Formula  Space group  Case  experimental value  Functional  Result
NbWSi4  C2/m  Ga replacing Si (GaSi) (next to 2 Nb, 5 Si and 3 W), dopant: Ga, 12.5%  -  GGA-PBE  DOS within ~0.4 eV of EF 0.307 states/eV per atom
InTeI  P21/c  nanosheet, 1-layer  -  PBE+D3(BJ)  electron affinity χ 4.4 eV
SrS (strontium monosulfide)  -  film with its surfaces parallel to the (001) planes, thickness: approx. 9 Å  -  optB88-vdW  electron affinity χ 1.7 eV
B1 muriate of potash(110) surface  -  11.0 Å thick layer  KCl (Fm-3m): electron affinity = 0.413 eV  GGA-PBEsol  electron affinity χ 1.4 eV
RhPt(11-20) surface  R-3m  5.5 Å thick layer  -  RPBE  DOS within ~0.2 eV of EF 1.987 states/eV per atom
AlBN2  R3m  -  -  PET-OMAD-S (machine-learned potential)  volume 8 Å^3/atom
zinc-blende indium monoantimonide(110) surface  -  11.7 Å thick layer  ionisation energy = 4.77 eV (single crystal, (110) face, 300 K, p-type, 5e14 cm-3, photoelectric emission)  HSEsol  ionization potential (IP) 5.0 eV
WMo3(0001) surface  R-3m  3.7 Å thick layer  -  GGA-PBE  workfunction 4.1 eV
ScHgGaO4  R3m  -  -  GGA-PBEsol  volume 12 Å^3/atom
CuNiRh4S8  F-43m  -  -  PET-OMat-S (machine-learned potential)  formation enthalpy -0.5 eV per atom
LaMn2Ge2(101) surface  I4/mmm  11.4 Å thick layer  -  GGA-PBE  γ_surf 1.3 J m⁻²
Ag (metallic silver)  -  film with its surfaces parallel to the (111) planes, thickness ~9 Å, Fe replacing the outermost Ag atoms  -  GGA-PBEsol  workfunction 4.4 eV
TaNSe  P4/nmm  -  -  r²SCAN  volume 14 Å^3/atom
Hg2AsI  R3m  (11-20) surface, 4.5 Å film  -  GGA-PBEsol  avg. NN distance rNN 2.598 Å; film thickness measured between the outermost atomic centers 3.208 Å; minimum distance between any two atoms 2.520 Å
InGaSe2  P63mc  sheet, 2 layers  -  LDA (VWN)  calculated bandgap energy 0.9 eV
Sn4S7Se  R3m  As replacing S (AsS) (site 2 of 3), dopant: As, 7.14%  -  GGA-PBE  cell parameter a 7.485 Å; unit-cell parameter c 18.48 Å; average distance from the impurity site to the 3 nearest atoms 2.757 Å; change in average atomic volume 0.414 %